Calculated properties

- fluorinated (-111) facet of m-HfO2 carrying 18.3 F per square nanometre, reaction Hf(C2H5)* + 3 F* → Hf vacancy + HfF3(C2H5)(g) at a top Hf atom (originally bonded to 6 F; already out on the surface, 6.3 Å from its lattice site), rebuilt surface, 1.31 nm² simulation cell: HSE06-D3(BJ)//r2SCAN+rVV10 (remark: not checked against measurements; the surface has many rebuilt forms, and lower ones may exist; the surface is metastable, as it has a lower form) ΔE_des of the etch product 2.45 eV
- ScF3(100) at its sixfold site, reaction Sc(NMe2)3* → Sc vacancy + Sc(NMe2)3(g) at a top Sc atom (originally bonded to 6 F), 1.62 nm² cell: ωB97M-V//r2SCAN+rVV10 (remark: not checked against measurements; a state may be metastable; includes a rearrangement of the surface; the vacancy's form may be peculiar to r2SCAN+rVV10) ΔE_des of the etch product 4.08 eV